Calculated properties

crystal, symmetry, case, method, calculated band gap [eV], observed
monoclinic CsKNH5, "Cm, No. 8", -, B3PW91, 4.74, -
tetragonal Y5GeTe4, "I4/m, No. 87", -, HSEsol, 0.00, -
orthorhombic YSc3O6, "Pmn21, No. 31", -, DSH, 5.19, -
tetragonal RhPtAl2, "P4/mmm, No. 123", -, sX-LDA, 0.00, -
orthorhombic Ti3TaCo4Si4, "Pmm2, No. 25", -, HISS, 0.00, -
tetragonal V4Mo4Cr (110) surface, "I4/mmm, No. 139", 12.8 Å film, HSE06, 0.00, -
tetragonal Ga4PAs2Sb, "I-4, No. 82", -, HSE06, 1.21, -
orthorhombic PtAl3 (100) surface, "Pnma, No. 62", 10.2 Å film, HSE12s, 0.00, -
orthorhombic Y3Pt2Si3 (110) surface, "Cmcm, No. 63", 7.8 Å film, HSE06, 0.00, -
MgRuGa, -, "slab cut parallel to the (110) plane, about 14 Å thick, with In for the outermost Ga", HISS, 0.00, -
NiAs-type BaO, P63/mmc, -, PBEsol, 2.43, "BaO (rocksalt, Fm-3m): band gap 4.0 eV"
orthorhombic Sr3SnTe4, "Pmm2, No. 25", -, HSE06, 1.33, -
orthorhombic NbRu5 (100) surface, "Cmmm, No. 65", 7.6 Å film, vdW-DF3-opt1, 0.00, -
MgLa2N2, I4/mmm, "(100) surface, 9.3 Å film", HSE06, 0.00, -
cubic Cs2TiF6, "Fm-3m, No. 225", -, r2SCAN+D3(BJ)-ATM+SOC, 5.67, -
rhombohedral Ba2PtGa, "R3m, No. 160", -, MVS, 0.00, -
tetragonal ScNi4As2 (001) surface, "P42/mnm, No. 136", 7.4 Å film, HSE06, 0.00, -
monoclinic CoPt3Ni2 (100) surface, "C2/m, No. 12", 12.9 Å film, PBEsol+SOC, 0.00, -
trigonal Pt2Au (0001) surface, "P-3m1, No. 164", 13.9 Å film, r2SCAN+SOC, 0.00, -
tetragonal Mg2LaZn2 (100) surface, "I4/mmm, No. 139", 6.5 Å film, HSE12, 0.00, -
tetragonal BeZnGe2As4 (100) surface, "I-4, No. 82", 8.3 Å film, r2SCAN+D3(BJ)-ATM, 0.45, -
CoPt3, Pm-3m, "(111) surface, 8.8 Å film", PBEsol, 0.00, -
La2PdNiSb2, P-6m2, "(11-20) surface, 9.0 Å film", vdW-DF2, 0.32, -
monoclinic HfZr3Pt4Ga2Bi2, "C2, No. 5", -, DD-RSH-CAM, 1.05, -
monoclinic MgCdSSe (010) surface, "Pm, No. 6", 10.4 Å film, HSE12, 3.36, -
triclinic Cd4At7Cl, "P1, No. 1", -, HSE06, 2.63, -
tetragonal Cs2MoOBr5, "I4mm, No. 107", -, HSE06, 2.49, -
orthorhombic Ti3FeN, "Cmcm, No. 63", -, PBEsol+DMFT, 0.00, -
rhombohedral BaTl2S2, "R-3m, No. 166", -, BEEF-vdW, 1.72, -
orthorhombic HfZrIn2N4, "Imma, No. 74", -, HSE06, 0.00, -
orthorhombic Pt4Sn, "Imma, No. 74", -, HSE06, 0.00, -
trigonal Li3LaAs2 (10-10) surface, "P-3m1, No. 164", 18.7 Å film, AM05, 0.26, -